Simulation summary

We ran DFT (r2SCAN) on a neutral v_Y center in Y₃PtIn₃Sn₂ [#189] (Y-rich) and found that its formation energy of the unrelaxed defect is 2.23 eV and its Δμ_tot is 0.0 μB.

We ran DFT (r2SCAN) on a neutral v_Al center in La₂Au₄Ga₃Al [#115] (Al-rich) and found that its formation energy of the unrelaxed defect is 1.80 eV.